Q: What does r²SCAN+rVV10 give for trigonal Sr₃Ti₂SnO₉ (space group P-3m1)?
A: The theoretical band gap is 3.00 eV.

Q: What does MACE-MPA-0 (machine-learned potential) give for cubic TiMo₂Al (space group F-43m)?
A: The formation energy is -0.18 eV/atom.

Q: What does PBEsol give for orthorhombic Ga₃AlPAs₃ (space group Pmm2) (+1.5% uniaxial strain along [010])?
A: The energy relative to the unstrained cell is 1.750 meV/atom and the uniaxial stress, positive in tension is 1.682 GPa.

Task: estimate the HSE06 result for WCu5 (space group R32) (remark: without LO-TO splitting).
Answer: highest zone-center phonon 225 cm-1